Computed values

Compound & Symmetry & System & Functional & Remark & Result \\
\hline
cubic diamond (C) & - & Ge-vacancy complex (VC–GeC), charge 0, spin 1, about D3d symmetry, nucleus: C with 4 C at 1.54 to 1.56 Å, 2.46 Å from the atom with the most spin, mean of 6 alike & r2SCAN on HSE06 geometries & - & ∫(ρ↑ − ρ↓) dV over the atom's Voronoi cell 0.017 electrons \\
monoclinic HfO$_{2}$ & P2$_{1}$/c & Sc–F defect pair (ScHf–FO), charge -1, spin 1/2, on the O site with 3 Hf at a mean 2.08 Å, about C1 symmetry, nucleus: Hf with 7 O at 2.04 to 2.26 Å, 5.67 Å from the atom with the most spin & r2SCAN on HSE06 geometries & - & ∫(ρ↑ − ρ↓) dV over the atom's Voronoi cell 0.013 electrons \\
sinoite (Si$_{2}$N$_{2}$O) & - & Mn incorporated on the Si sublattice (MnSi), charge 0, spin 3/2, about C1 symmetry, nucleus: Mn with 1 O at 1.77 Å and 3 N at 1.81 to 1.84 Å, part of the defect and with the most spin & DD-PBE0 on HSE06 geometries & - & ∫(ρ↑ − ρ↓) dV over the atom's Voronoi cell 2.912 electrons \\
cassiterite (SnO$_{2}$) & - & Ca incorporated on the Sn sublattice (CaSn), charge -1, spin 1/2, about Cs symmetry, nucleus: Sn with 6 O at 2.05 to 2.07 Å, 4.72 Å from the atom with the most spin, mean of 2 alike & DD-PBE0 on HSE06 geometries & - & ∫(ρ↑ − ρ↓) dV over the atom's Voronoi cell 0.000 electrons \\
cubic GaP & - & Si incorporated on the P sublattice (SiP), charge 0, spin 1/2, about Cs symmetry, nucleus: P with 4 Ga at 2.36 to 2.37 Å, 3.88 Å from the atom with the most spin, mean of 2 alike & PBEsol on HSE06 geometries & probably depends on the cell's size; sensitive to the k-mesh & ∫(ρ↑ − ρ↓) dV over the atom's Voronoi cell 0.037 electrons \\
Ge-I & - & In-vacancy complex (VGe–InGe), at the measured lattice, charge 0, spin 1/2, about C2h symmetry, nucleus: Ge with 4 Ge at 2.45 to 2.49 Å, 2.49 Å from the atom with the most spin, mean of 2 alike & PBEsol on HSE06 geometries & probably depends on the cell's size; sensitive to the k-mesh & ∫(ρ↑ − ρ↓) dV over the atom's Voronoi cell 0.007 electrons \\
4H-SiC & - & Ga incorporated on the Si sublattice (GaSi), 4H polytype, charge 0, spin 1/2, on the hexagonal site of Si, about C1 symmetry, nucleus: C with 4 Si at 1.89 to 1.90 Å, 6.27 Å from the atom with the most spin & r2SCAN on HSE06 geometries & - & ∫(ρ↑ − ρ↓) dV over the atom's Voronoi cell 0.054 electrons \\
hexagonal La$_{2}$O$_{3}$ & - & Co incorporated on the La sublattice (CoLa), charge -2, spin 1, about C1 symmetry, nucleus: La with 7 O at 2.36 to 2.80 Å, 4.02 Å from the atom with the most spin, mean of 2 alike & r2SCAN on HSE06 geometries & - & ∫(ρ↑ − ρ↓) dV over the atom's Voronoi cell 0.002 electrons \\
diamond cubic Si & Fd-3m & Ga on Si's site next to interstitial Cr, charge +1, spin 2, about Cs symmetry, nucleus: Si with 3 Si at 2.35 to 2.38 Å, 1 Ga at 2.53 Å and 1 Cr at 2.66 Å, 2.66 Å from the atom with the most spin, mean of 2 alike & DD-PBE0 on HSE06 geometries & - & ∫(ρ↑ − ρ↓) dV over the atom's Voronoi cell 0.015 electrons \\
zinc-blende GaAs & - & Si–Ga defect pair (SiAs–GaAs), charge +1, spin 1, about Cs symmetry, nucleus: Ga with 3 As at 2.43 to 2.46 Å and 1 Ga at 2.58 Å, 2.58 Å from the atom with the most spin & DD-PBE0 on HSE06 geometries & the ground state is unsure & ∫(ρ↑ − ρ↓) dV over the atom's Voronoi cell 0.131 electrons \\
monoclinic ZrO$_{2}$ & P2$_{1}$/c & Mn incorporated on the Zr sublattice (MnZr), charge 0, spin 3/2, about C1 symmetry, nucleus: Mn with 6 O at 1.84 to 2.16 Å, part of the defect and with the most spin & PBEsol on HSE06 geometries & - & ∫(ρ↑ − ρ↓) dV over the atom's Voronoi cell 2.791 electrons \\
cubic Y$_{2}$O$_{3}$ & - & Hf–F defect pair (HfY–FO), charge -2, spin 1, on the Y site with 6 O at a mean 2.28 Å, about C1 symmetry, nucleus: Y with 6 O at 2.23 to 2.39 Å, 3.8 Å from the atom with the most spin & PBEsol on HSE06 geometries & - & ∫(ρ↑ − ρ↓) dV over the atom's Voronoi cell 0.132 electrons \\
HfZrO4 & Pc & Al on Hf's site next to La on Hf's site, polar orthorhombic phase, Hf and Zr in alternate (001) planes, charge -1, spin 1/2, about C1 symmetry, nucleus: La with 8 O at 2.21 to 2.95 Å, part of the defect, 2.6 Å from the atom with the most spin & DD-PBE0 on HSE06 geometries & this charge is never the stable one & ∫(ρ↑ − ρ↓) dV over the atom's Voronoi cell 0.009 electrons \\
2H-AlN & - & Ti–Hf defect pair (TiAl–HfAl), charge -1, spin 3/2, about C1 symmetry, nucleus: Hf with 4 N at 2.02 to 2.15 Å, part of the defect, 2.75 Å from the atom with the most spin & DD-PBE0 on HSE06 geometries & the ground state is unsure & ∫(ρ↑ − ρ↓) dV over the atom's Voronoi cell 0.456 electrons \\
zircon-type HfSiO$_{4}$ & - & H–Y defect pair (H$_\text{i}$–Y$_\text{Hf}$), charge +1, spin 1/2, about C1 symmetry, nucleus: Hf with 8 O at 2.05 to 2.30 Å, 2.18 Å from the atom with the most spin & r2SCAN on HSE06 geometries & - & ∫(ρ↑ − ρ↓) dV over the atom's Voronoi cell -0.010 electrons \\
α-Al2O3 & R-3c & F on O's site next to Zr on Al's site, charge +1, spin 1/2, about C1 symmetry, nucleus: F with 2 Al at 1.79 to 1.98 Å and 1 Zr at 2.12 Å, part of the defect, 2.12 Å from the atom with the most spin & HSE06 & - & ∫(ρ↑ − ρ↓) dV over the atom's Voronoi cell 0.076 electrons; net s-electron spin within the atom's projector augmented-wave sphere 0.001 electrons; l = 1 component of the spin population in the atom's PAW sphere 0.018 electrons \\